DFT results

Na$_{7}$Tl (Fm-3m), (111)-oriented surface, another cut of the same face by DFT-r2SCAN -> surface energy per unit area 0.27 J/m²